First-principles data

At the r2SCAN+rVV10 level, a bilayer of α-In2Se3 (fourfold side up) on α-In2Se3 (fourfold side down) with its upper layer shifted 1/6 of the cell's long diagonal from AbBcA AcBbA stacking (at -2% biaxial strain, sites lettered from the bottom, anions in capitals, AbBcA BaCcB is at 1/3) (remark: not checked against measurements; a layer's own planes slip at some shifts, so it may keep its form only by symmetry) shows an energy relative to AbBcA BaCcB stacking of 50.07 meV per unit cell, an interlayer spacing between the facing atomic planes of 3.402 Å and an electrostatic potential step (vacuum above minus below) of 1.8 mV.